First-principles data

When Sb at the Σ13 (510)[001] symmetric tilt grain boundary in bcc Mo (solute swapped for a Mo atom 2.2 Å from the plane of the boundary, one per 0.76 nm² of boundary area) is calculated with r2SCAN (remark: this method missed its lab check), the dopant or impurity segregation energy, bulk Mo substitutional site as zero (negative if trapped) is -0.86 eV.